Crystal  System  Theory  Remark  Electron-impact TICS at 8 eV [Å²]  Electron-impact TICS at 10 eV [Å²]  Electron-impact TICS at 12 eV [Å²]  Electron-impact TICS at 15 eV [Å²]  Electron-impact TICS at 20 eV [Å²]  Electron-impact TICS at 30 eV [Å²]
gaseous In(dmp)  name: (3-dimethylaminopropyl)indium  binary-encounter-Bethe (BEB) theory on Hartree-Fock orbitals with an ωB97M-V threshold  not checked against measurements  0.701  1.59  2.56  4.42  8.30  14.1
gaseous Mo(NtBu)(NH2)2  name: diamido(tert-butylimido)molybdenum  binary-encounter-Bethe (BEB) theory on Hartree-Fock orbitals with an ωB97M-V threshold  not checked against measurements; Hartree-Fock's electronic state may differ from DFT's; a ground state's spin is unsure  0.613  1.23  2.27  4.48  9.33  16.4
gaseous HfCp(NH2)  name: amido(cyclopentadienyl)hafnium  binary-encounter-Bethe (BEB) theory on Hartree-Fock orbitals with an ωB97M-V threshold  not checked against measurements; Hartree-Fock's electronic state may differ from DFT's; spin-contaminated  0.876  2.07  3.68  5.83  9.64  14.8
gaseous Bi(NMe2)  name: (dimethylamido)bismuth  binary-encounter-Bethe (BEB) theory on Hartree-Fock orbitals with an ωB97M-V threshold  not checked against measurements; its ionization threshold is unsure; a ground state's spin is unsure  0.210  1.01  2.03  3.55  6.26  9.94
gaseous Co(C2Me2)(CO)(NO)  name: (2-butyne)(carbonyl)(nitrosyl)cobalt  binary-encounter-Bethe (BEB) theory on Hartree-Fock orbitals with an ωB97M-V threshold  not checked against measurements; its ionization threshold is unsure; Hartree-Fock's electronic state may differ from DFT's; spin-contaminated  0.0541  0.279  0.868  1.99  4.67  9.72
gaseous MoCp  name: (cyclopentadienyl)molybdenum  binary-encounter-Bethe (BEB) theory on Hartree-Fock orbitals with an ωB97M-V threshold  not checked against measurements; Hartree-Fock's electronic state may differ from DFT's  0.662  1.61  2.92  4.80  8.11  12.6
gaseous InMe(hfac)  name: (hexafluoroacetylacetonato)(methyl)indium  binary-encounter-Bethe (BEB) theory on Hartree-Fock orbitals with an ωB97M-V threshold  not checked against measurements  0.0170  0.295  0.766  1.75  4.34  10.4
gaseous Co(CO)(NO)(N2)  name: carbonyl(dinitrogen)(nitrosyl)cobalt  binary-encounter-Bethe (BEB) theory on Hartree-Fock orbitals with an ωB97M-V threshold  not checked against measurements; its ionization threshold is unsure; Hartree-Fock's electronic state may differ from DFT's; spin-contaminated  0.0503  0.247  0.548  1.07  2.37  5.37
gaseous Rh(dmae)  name: (2-dimethylaminoethoxo)rhodium  binary-encounter-Bethe (BEB) theory on Hartree-Fock orbitals with an ωB97M-V threshold  not checked against measurements; Hartree-Fock's electronic state may differ from DFT's; a ground state's spin is unsure; spin-contaminated  0.170  0.676  1.70  3.64  7.73  13.9
gaseous Ru(allyl)  name: (allyl)ruthenium  binary-encounter-Bethe (BEB) theory on Hartree-Fock orbitals with an ωB97M-V threshold  not checked against measurements; Hartree-Fock's electronic state may differ from DFT's  0.166  0.849  2.11  4.06  7.18  11.3
gaseous ZrF2(OH)  name: difluoro(hydroxo)zirconium  binary-encounter-Bethe (BEB) theory on Hartree-Fock orbitals with an ωB97M-V threshold  not checked against measurements; Hartree-Fock's electronic state may differ from DFT's  0.0589  0.336  0.581  0.931  2.06  4.24
gaseous SiH(NMe2)2  name: bis(dimethylamido)hydridosilicon  binary-encounter-Bethe (BEB) theory on Hartree-Fock orbitals with an ωB97M-V threshold  not checked against measurements  0.280  0.735  1.50  2.98  6.91  12.9
gaseous Ga(C5Me5)Me2  name: dimethyl(pentamethylcyclopentadienyl)gallium  binary-encounter-Bethe (BEB) theory on Hartree-Fock orbitals with an ωB97M-V threshold  not checked against measurements  0.387  1.50  2.70  5.22  12.4  22.8
gaseous SiMe3  name: trimethylsilyl radical  binary-encounter-Bethe (BEB) theory on Hartree-Fock orbitals with an ωB97M-V threshold  not checked against measurements  0.191  0.610  1.01  2.04  5.01  9.03
gaseous IrCp(CO)(SMe2)  name: carbonyl(cyclopentadienyl)(dimethyl sulfide)iridium  binary-encounter-Bethe (BEB) theory on Hartree-Fock orbitals with an ωB97M-V threshold  not checked against measurements; Hartree-Fock's electronic state may differ from DFT's  0.450  1.31  2.90  5.56  11.3  20.0
gaseous Mo(OMe)4  name: tetramethoxomolybdenum  binary-encounter-Bethe (BEB) theory on Hartree-Fock orbitals with an ωB97M-V threshold  not checked against measurements; its ionization threshold is unsure; Hartree-Fock's electronic state may differ from DFT's; a ground state's spin is unsure  0.265  0.694  1.08  2.75  6.66  13.5
gaseous FeCp(SiH3)(CO)  name: carbonyl(cyclopentadienyl)(silyl)iron  binary-encounter-Bethe (BEB) theory on Hartree-Fock orbitals with an ωB97M-V threshold  not checked against measurements; Hartree-Fock's electronic state may differ from DFT's  0.0358  0.603  1.57  3.40  7.06  13.1
gaseous W(NH2)2  name: diamidotungsten  binary-encounter-Bethe (BEB) theory on Hartree-Fock orbitals with an ωB97M-V threshold  not checked against measurements; Hartree-Fock's electronic state may differ from DFT's; a ground state's spin is unsure  0.0835  0.532  1.45  2.96  5.34  8.39
gaseous Ga(NEtMe)2  name: bis(ethylmethylamido)gallium  binary-encounter-Bethe (BEB) theory on Hartree-Fock orbitals with an ωB97M-V threshold  not checked against measurements  0.127  0.627  1.45  3.34  8.25  15.7
gaseous HfMe  name: methylhafnium  binary-encounter-Bethe (BEB) theory on Hartree-Fock orbitals with an ωB97M-V threshold  not checked against measurements; its ionization threshold is unsure; Hartree-Fock's electronic state may differ from DFT's  0.702  1.96  3.09  4.55  6.62  8.68
gaseous W(OH)3  name: trihydroxotungsten  binary-encounter-Bethe (BEB) theory on Hartree-Fock orbitals with an ωB97M-V threshold  not checked against measurements; Hartree-Fock's electronic state may differ from DFT's; a ground state's spin is unsure  0.0541  0.418  0.873  1.69  3.71  6.79
gaseous Co(NH2)(chd)  name: amido(1,3-cyclohexadiene)cobalt  binary-encounter-Bethe (BEB) theory on Hartree-Fock orbitals with an ωB97M-V threshold  not checked against measurements; its ionization threshold is unsure; Hartree-Fock's electronic state may differ from DFT's; a ground state's spin is unsure  0.146  0.720  1.54  3.19  6.78  12.3
gaseous Si(NEt2)  name: (diethylamido)silicon  binary-encounter-Bethe (BEB) theory on Hartree-Fock orbitals with an ωB97M-V threshold  not checked against measurements  0.648  1.25  2.13  3.68  7.15  12.1
gaseous WMe5  name: pentamethyltungsten  binary-encounter-Bethe (BEB) theory on Hartree-Fock orbitals with an ωB97M-V threshold  not checked against measurements; Hartree-Fock's electronic state may differ from DFT's  0.164  0.418  1.09  3.04  8.00  14.7